Computed values

Formula, Space group, Case, Method, Remark, Result
CSi, P63mc, "O interstitial at the C-core 30° basal Shockley partial dislocation, 4H polytype, Burgers vector 1/3⟨1-100⟩, line along ⟨11-20⟩, glide plane (0001), core structure: glide set, with its core atoms paired along the line, one defect per 12.3 Å of line", r2SCAN, "this method missed its lab check in Si; the core shifts or is rebuilt, so it depends on the defects' spacing", binding energy to the dislocation (positive = attractive) at a Fermi level 0.44 eV above the VBM 3.65 eV; binding energy to the dislocation (positive = attractive) at a Fermi level 1.85 eV above the VBM 3.29 eV
InP, F-43m, "silicon replacing phosphorus at the indium core of the Lomer edge dislocation, Burgers vector 1/2⟨110⟩, line along ⟨110⟩, glide plane (001), core structure: 5/7 ring, one defect per 16.7 Å of line", r2SCAN, "this method missed its lab check in Si; the core shifts or is rebuilt, so it depends on the defects' spacing; includes the potential of a charged line, which depends on the cell; the crystal between the cell's cores is strongly sheared", "Eb to the dislocation (Eb > 0 attractive), EF at midgap, q_core = +1, q_bulk = -1 0.48 eV; Eb to the dislocation (q = -1, Eb > 0 attractive) 0.55 eV"
GaAs, F-43m, "P on As's site at the Ga core of the perfect 60° dislocation, Burgers vector 1/2⟨110⟩, line along ⟨110⟩, glide plane (111), core structure: glide set, with a 5/7 ring and a single period, one defect per 16.0 Å of line", r2SCAN, this method missed its lab check in Si, "Eb to the dislocation (q = 0, Eb > 0 attractive) 0.13 eV"
Si, Fd-3m, "Ti_Si at the perfect screw dislocation, Burgers vector 1/2⟨110⟩, line along ⟨110⟩, core structure: glide set, reconstructed with a double period, one defect per 15.4 Å of line", r2SCAN, this method missed its lab check, binding energy to the dislocation (positive = attractive) at a Fermi level 0.21 eV above the VBM 1.32 eV; binding energy to the dislocation (positive = attractive) at a Fermi level 0.57 eV above the VBM 1.33 eV
GaP, F-43m, "C_P at the P core of the 30° Shockley partial dislocation, Burgers vector 1/6⟨112⟩, line along ⟨110⟩, glide plane (111), core structure: glide set, with its core atoms paired along the line, one defect per 15.4 Å of line", HSE06 on r2SCAN geometries, "the same calculation in r2SCAN missed its lab check in Si; includes the potential of a charged line, which depends on the cell", "Eb to the dislocation (q = -1, Eb > 0 attractive) 0.51 eV"
Ge, Fd-3m, "Cu_Ge at the perfect screw dislocation, Burgers vector 1/2⟨110⟩, line along ⟨110⟩, core structure: glide set, reconstructed with a double period, one defect per 16.1 Å of line", HSE06 on r2SCAN geometries, the same calculation in r2SCAN missed its lab check in Si; an electronic state is unsure, binding energy to the dislocation (positive = attractive) at a Fermi level 0.17 eV above the VBM 1.23 eV; binding energy to the dislocation (positive = attractive) at a Fermi level 0.42 eV above the VBM 1.17 eV
GaN, P63mc, "Ge_Ga at a perfect a-type screw dislocation in the basal plane, Burgers vector 1/3⟨11-20⟩, line along ⟨11-20⟩, core structure: shuffle set, in the middle of a six-membered ring, one defect per 12.7 Å of line", r2SCAN, this method missed its lab check in Si, "Eb to the dislocation (q = +1, Eb > 0 attractive) 0.10 eV"